First-principles data

crystal & symmetry & case & functional & remark & result \\
\hline
GaN(0001) with 0.75 ML OH + 0.25 ML H$_2$O on the surface Ga atoms & - & reaction SiMe3(NMe2) → SiC5H15N(H)* (in which the surface's O-H bond parts, with what it took from the surface in brackets; SiMe3(NMe2) = (dimethylamino)trimethylsilane), at a gas pressure of 10 Pa, in a 1.05 nm² simulation cell & transition-state theory on HSE06-D3(BJ)//r2SCAN+rVV10 & r2SCAN+rVV10 missed its lab check on sticking probabilities; no saddle was found; the polar slab has an unscreened field; the product can fall back, so it assumes a further step that takes 1 s; the slab has a lower form & log10 of net reaction events per site per second at 150 °C, disregarding competing reactions -5.8; log10 of net reaction events per site per second at 250 °C, disregarding competing reactions -7.4; log10 of net reaction events per site per second at 350 °C, disregarding competing reactions -8.5; log10 of net reaction events per site per second at 450 °C, disregarding competing reactions -9.3 \\
anatase TiO$_2$ co-doped with 2 Sc on Ti and 2 Cl on O sites per 8 formula units & - & energetically preferred among sampled configurations, mechanically free, P1 structure & PBEsol & not checked against measurements & wavenumber of the lowest-lying optic mode at the Brillouin-zone centre (24-atom cell, no LO–TO splitting) 47 1/cm; highest zone-centre optical phonon frequency in the 24-atom cell without LO-TO splitting 840 1/cm \\
aqueous species NbO(C$_2$H$_4$NO$_2$)(OH)$_3$⁻ & - & distorted octahedral, singlet, ligand bound by 1 amine N and 1 carboxyl O; ligand, in any protonation state: glycinate & ωB97M-V/SMD//B3LYP-D4 with no outer waters & - & ε$_{HOMO}$ -10.014 eV; orbital energy of the possibly diffuse LUMO 0.841 eV; implicit solvation energy -320.2 kJ/mol; electric dipole moment with respect to the center of mass 8.81 D \\
amorphous oxide with a metal composition of In:Ga:Zn = 3:1:2 & - & In atom (bonded to 6 O; 3.46 Å from the defect) at an O vacancy holding one H (charge -1; as H on metal; the missing O was bonded to 3 In and 1 Zn; nearest metals Zn at 1.7 Å, In at 2.1 Å, In at 2.4 Å, In at 2.5 Å and In at 3.5 Å) & r²SCAN & such values missed their lab check, which had only other elements; a learned potential made the glass; it may ionize in a larger cell; metals trap two of the electrons, and in HSE06 such forms are almost never as stable as charge +1 & ¹¹⁵In C_Q 245 MHz; asymmetry parameter of the nuclear quadrupole interaction 0.19 \\
additional aluminum atom in the amorphous La$_2$Si$_2$O$_7$ matrix & - & E$_F$ at midgap & r2SCAN+rVV10 on r2SCAN geometries & not checked against measurements; a learned potential made the glass & equilibrium charge state 3 e \\
w-ZnO:Mg with Mg at 33.3% of cation sites & - & biaxially strained (0%) (0001) film, single Zn$_{32}$Mg$_{16}$O$_{48}$ SQS, coherent polarization reversal through the layered hexagonal phase & r²SCAN & - & P$_s$ = ΔP/2 along the c axis 82.2 μC/cm² \\
Hf$_2$Si & I4/mcm & Hf_Si–V_Si defect complex & r²SCAN & not checked against measurements & pair binding energy (energy released on pairing) for Si vacancy and Hf on Si's site 0.88 eV \\
fluorinated β-Ga2O3(010), with 11.6 F per nm² & - & reaction Ga(py)* + pyridine(g) → Ga(py)2* (py = pyridine) at a top Ga atom (originally bonded to 3 F and 2 O), 1.37 nm² cell & ωB97M-V//r2SCAN+rVV10 & not checked against measurements; a state may be metastable; crowded by its periodic images; the surface is metastable, as it has a lower form & ΔE of ligand uptake -0.09 eV \\
w-AlN:Er with Er at 33.3% of cation sites & - & fully relaxed, single Al$_{32}$Er$_{16}$N$_{48}$ SQS & PBEsol & not checked against measurements & unit-cell edge length a 3.338 Å; unit-cell parameter c 5.142 Å \\
gas-phase reaction Hf(CH3)2Cp2 + Si(O)(OSiH3)2 → Hf(OSi(OSiH3)2(cyclo[CHCHCHCHCH]))(CH3)2Cp & - & second reactant: a molecular model of a silanone, which is an Si=O; surface modeled: silica & transition-state theory with Eckart tunneling on r2SCAN-D4//ωB97X-D3(BJ) & not checked against measurements; overstated, as the saddle lies below the reactants & log10 of the bimolecular rate constant in cm³/(molecule·s) at 100 °C (high-pressure limit) -15.6; log10 of the bimolecular rate constant in cm³/(molecule·s) at 200 °C (high-pressure limit) -15.9; log10 of the bimolecular rate constant in cm³/(molecule·s) at 300 °C (high-pressure limit) -16.0; log10 of the bimolecular rate constant in cm³/(molecule·s) at 400 °C (high-pressure limit) -16.0 \\
reaction Mo((CH3)3CN)2Cl* → Mo((CH3)3CN)2* + Cl* on Mo(110) & - & - & harmonic transition-state theory on RPBE//rev-vdW-DF2 & a ligand is bound by another atom than usual; the barrier may be too low, as DFT didn't follow the whole path & log10(k$_{rev}$/s⁻¹) at 300 °C, per site at unit coverages 1.4 \\
gaseous Ru(Si(OSiH3)3)(CH3)(tmm)(CO)2 & - & tmm: trimethylenemethane & ωB97X-D3(BJ) & - & dipole moment μ 1.88 D \\
OH-terminated amorphous HfO$_2$ (6.7 OH nm⁻²) & - & reaction Hf(NMe2)4 → HfC8H24N4(H)* (in which the surface's O-H bond parts, with what it took from the surface in brackets; Hf(NMe2)4 = tetrakis(dimethylamido)hafnium) at a full inhibitor layer of ethanol (bound by EtOH + OH* → C2H5O* + H2O; 5.9 per nm²), less one molecule per cell,, 1.19 nm² surface unit cell & optB88-vdW//r2SCAN+rVV10 & not checked against measurements; a product has no bond to the surface, and might desorb; one patch of a glass that a learned potential made & ΔE$_{rxn}$ (separated reactants → adsorbed products) -0.48 eV \\
gas-phase dissociative ionization e⁻ + C2HF3 → CHF=CF⁺ + F + 2 e⁻ & - & parent molecule: trifluoroethylene & r2SCAN-D4//ωB97X-D3(BJ) & a ground state's spin is unsure & thermochemical threshold at 0 K 15.23 eV \\
gas-phase dissociation Zr(SMe)4⁺ → Zr(SMe)3⁺ (rearranged) + SMe & - & - & ωB97M-V//ωB97X-D3(BJ) & not checked against measurements & dissociation energy at 0 K 1.81 eV \\
β-Si3N4(0001) with 6.0 NH2 and 6.0 NH per nm² & - & surface N atom (bonded to 2 H and Si, and to Zr of the adsorbate; donating an H bond to N; 0.1 Å above the adsorbate-free surface's top heavy atom; one of 3 alike) beside the adsorbed product of the step N-ZrCl3* + NH3 → N-ZrCl2(NH2)* + HCl (earlier: ZrCl4 binds at N-H and loses Cl as HCl), coverage 0.67 per nm² & HSE06 ΔSCF on r2SCAN+rVV10 geometries & its lab check passed, but had no case like this; the product may have lower forms & BE(N 1s) relative to E$_{vac}$ of the surface prior to adsorption (single-line experimental calibration) 402.21 eV; N 1s binding energy shift relative to the substrate peak 1.78 eV \\
amorphous In-Ga-Zn oxide (In:Ga:Zn = 2:1:1) & - & O atom (bonded to 2 In and 1 Zn; 3.16 Å from the defect) at an O vacancy (charge 0; the missing O was bonded to 4 In; nearest metals In at 1.7 Å, In at 1.9 Å, In at 2.4 Å, In at 2.7 Å and In at 3.6 Å) & r²SCAN & such values missed their lab check; a learned potential made the glass & ¹⁷O quadrupole coupling constant (C_Q) 5.10 MHz; asymmetry parameter of the nuclear quadrupole interaction 0.27 \\
a-InGaO (In:Ga = 1:1) & - & In atom (bonded to 6 O; 3.77 Å from the defect) at interstitial H (charge +1; as a hydroxyl; nearest metals Ga at 2.5 Å, Ga at 2.6 Å, In at 2.7 Å, In at 3.0 Å and In at 3.0 Å) & r²SCAN & not checked against measurements; a learned potential made the glass; without the cell's charged background, about 0.2 eV higher per unit of positive charge; with the core hole its sign may differ & ΔE$_B$(In 1s, initial state) with respect to the pristine-film In average 0.28 eV; change in the atom's initial-state In 1s binding energy on introducing the defect 0.16 eV \\
4H-SiC & P6$_3$mc & Fe$_{i}$ center, 4H polytype, charge +1, spin 3/2, about C3v symmetry, nucleus: Fe with 6 C at 2.08 to 2.37 Å and 6 Si at 2.15 to 2.48 Å, part of the defect and with the most spin & PBEsol on HSE06 geometries & transition-metal guests' couplings missed their lab check; the orbital term is left out, and may be large & A$_{iso}$(⁵⁷Fe) -12.5 MHz; axial component T of the ⁵⁷Fe hyperfine tensor (A∥ = a$_{iso}$ + 2T) 3.33 MHz \\
gas-phase dissociation AlMe(OtBu)⁺ → AlMe + OtBu⁺ (rearranged) & - & - & ωB97M-V//ωB97X-D3(BJ) & not checked against measurements & dissociation energy at 0 K 3.05 eV \\
clean Cu(111) & - & reaction HfCp2Me2 → Hf(C5H5)Me2* + C5H5* (HfCp2Me2 = bis(cyclopentadienyl)dimethylhafnium), 0.88 nm² surface unit cell & r2SCAN+rVV10 & not checked against measurements & ΔE$_{rxn}$ (separated reactants → adsorbed products) -0.96 eV \\
Si(001)-(2×1):H surface, apart from the reacting sites & - & reaction GeH3* + H* → GeH2* + H2(g) (elimination from an adsorbed fragment; the group's H leaves with the other site's H) at the two atoms of one dimer (Ge-GeH3 and Ge-H), surface cell area 2.36 nm² & transition-state theory on HSE06-D3(BJ)//r2SCAN+rVV10 & not checked against measurements; may be too high, as the path was followed without spin & log10 k (k in s⁻¹) at 400 °C -1.9; log10 k (k in s⁻¹) at 600 °C 1.8; log10 k (k in s⁻¹) at 800 °C 4.2; log10 k (k in s⁻¹) at 1000 °C 5.8 \\
Rh & Fm-3m & B step (close-packed, with a triangular microfacet) on the (111) surface, unreconstructed, one layer high, from the vicinal (221) surface with terraces 7.7 Å wide, for the Rh atom with 7 neighbours within 3.20 Å & PBEsol & - & displacement Δz from the ideal bulk site along the outward normal of the vicinal surface -0.12 Å; mean bond-length relaxation (d − d$_{bulk}$)/d$_{bulk}$ -2.0 %; ε$_d$ − E$_F$ (occupied states only) -2.36 eV \\
amorphous InGaZnO$_4$ (a-InGaZnO$_4$) & - & O atom (bonded to 2 Ga and 1 Zn; 3.14 Å from the defect) at an O vacancy (charge 0; the missing O was bonded to 1 Ga and 3 Zn; nearest metals Zn at 1.7 Å, Zn at 1.8 Å, Ga at 1.8 Å, Zn at 2.6 Å and In at 3.4 Å) & r²SCAN & not checked against measurements; a learned potential made the glass; with the core hole its sign may differ & ΔE$_B$(O 1s, initial state) with respect to the pristine-film O average -0.53 eV; change in the atom's initial-state O 1s binding energy on introducing the defect 0.01 eV \\